Computed values

crystal & system & method & remark & surface segregation energy from a substitutional site in bulk Ru, solute left at its as-cleaved site (negative if bound) [eV] \\
\hline
Ag at the Σ13 (31-40)[0001] symmetric tilt grain boundary in hcp Ru & one solute atom per 0.83 nm² & r2SCAN & not checked against measurements; the host has moments that may be an artifact & -2.10 \\